{"compound": "AgF2Rb", "space_group": "R-3m", "method": "HSEsol+SOC", "average electron effective mass [mₑ]": 0.96}
{"compound": "C5OZr6", "space_group": "C2/m", "system": "neutral Zr vacancy (VZr) (site 1 of 2), 36-atom cell, from the pure elements", "method": "TM", "remark": "doubtful: it includes the strain energy of another functional's geometry", "defect formation energy [eV]": 7.45}
{"compound": "Ag2CuAl2", "space_group": "R3m", "method": "r²SCAN+SOC", "D(E) averaged from about 0.4 eV below to about 0.4 eV above EF [states/eV per atom]": 0.279}
{"compound": "RhSi2Ti2", "space_group": "P4/mbm", "system": "neutral Rh vacancy (VRh), 30-atom cell, from the pure elements", "method": "MS-PBEl", "remark": "doubtful: it includes the strain energy of another functional's geometry", "defect formation energy [eV]": 3.79}
{"compound": "Ba3MoO6", "space_group": "C2/m", "system": "Sr incorporated on the Ba sublattice (SrBa) (6-fold site), 1 in 12", "method": "r2SCAN", "energy of substitution [eV]": -0.75}
{"compound": "ClOPu", "space_group": "P4/nmm", "method": "HISS", "magnetization M [Bohr magnetons per atom]": 1.67}
{"compound": "Al3Nb2Rh", "space_group": "P6_3/mmc", "system": "neutral antisite Rh on the Al sublattice (RhAl), 36-atom cell, from the pure elements", "method": "PET-MAD-S 1.6 (machine-learned potential)", "defect formation energy [eV]": 0.57}
{"compound": "PRhTa(001) surface", "space_group": "Pnma", "system": "7.1 Å film", "method": "vdW-DF2", "vacuum work function [eV]": 4.56}